near-interface regular Al–O bond, a-Al<sub>2</sub>O<sub>3</sub> on a-In<sub>3</sub>GaZn<sub>2</sub>O<sub>8</sub>, 2.8 Å into the amorphous Al2O3 from interface 2, total charge 0, reaction: among the atoms of Al-O + HF, a step that breaks O-Al, Al-O, Al-O and O-H and forms Al-O, Al-O and O-H by RPBE (remark: one path at one site in one model; an end point may not be fully relaxed; not checked against measurements) => reaction energy (final less initial state) -0.12 eV
regular Si-O bond near the interface of SiO2 on Si(001), 0.7 Å into the amorphous SiO2 from interface 1, total charge 0, reaction: among the atoms of Si-O + H2, a step that breaks H-H and forms Si-H and O-H by DFT-HSE06 (remark: one path at one site in one model; not checked against measurements) => reaction energy (final less initial state) 1.59 eV